With r2SCAN meta-GGA, we obtain for YBe₂Si₂ in No. 139 a calculated bandgap of 0.0 eV.
With r2SCAN meta-GGA, we obtain for LaRu₂Zn₂ in No. 129 a calculated bandgap of 0.0 eV.
Calculations on MgCrF₆ in No. 148 with HSE06 hybrid DFT yield a calculated bandgap of 3.1 eV.
Calculations on Tl₂Lu₃AsSe₄ in No. 166 with HSE06 hybrid DFT yield a calculated bandgap of 0.9 eV.
With r2SCAN meta-GGA, we obtain for BaPdB₂O₅ in No. 5 a calculated bandgap of 2.1 eV.
Calculations on Zr3I5Cl in P21/m with HSE06 hybrid DFT yield a calculated bandgap of 0.8 eV.
With HSE06 hybrid DFT, we obtain for tetragonal SrMoO₄ a calculated bandgap of 5.2 eV.
Calculations on NiFe₃F₈ in No. 164 with r2SCAN+U yield a calculated bandgap of 2.7 eV.
With r2SCAN+rVV10, we obtain for ZrSeS₂ in No. 6 a calculated bandgap of 0.8 eV.
Calculations on MoRe₂S₄ in No. 2 with r2SCAN meta-GGA yield a calculated bandgap of 1.5 eV.
Calculations on NaMgSb in No. 129 with evGW0 yield a calculated bandgap of 2.2 eV.
With HSE06 hybrid DFT, we obtain for AlHTe in I4122 a calculated bandgap of 1.8 eV.
Calculations on Ba₃BiO₃Br₃ in No. 160 with HSEsol yield a calculated bandgap of 5.3 eV.
With HSE06 hybrid DFT, we obtain for K₃As in No. 194 a calculated bandgap of 0.7 eV.
With r2SCAN+rVV10, we obtain for GeS₂ in No. 137 a calculated bandgap of 1.5 eV. In the lab, GeS2 (amorphous) shows an optical gap of 3.07 eV (298 K, Tauc gap).
Calculations on TlSbO₃ in No. 163 with HSE06 hybrid DFT yield a calculated bandgap of 3.5 eV.